According to B3LYP, perovskite NaMnF$_3$ has a Mn spin moment of 4.25 Bohr magnetons.